Calculated properties

monoclinic CsAg5F8 (C2/m)
functional: r2SCAN meta-GGA
average Bader volume of Cs: 33.0 Å³
average Bader volume of Ag: 17.3 Å³
average Bader volume of F: 13.8 Å³

tetragonal Sc3AgO (I4/mcm)
functional: r2SCAN meta-GGA
average Bader volume of Sc: 12.2 Å³
average Bader volume of Ag: 35.6 Å³
average Bader volume of O: 12.3 Å³